With DFT-PBEsol, we obtain for a single Au adatom at an A step (with a square microfacet) of Cu(111) an adatom energy at the step bottom relative to the terrace of -0.669 eV.